Calculated properties

SrMgSe4 (I222) by r²SCAN => formation energy per atom -1.18 eV atom⁻¹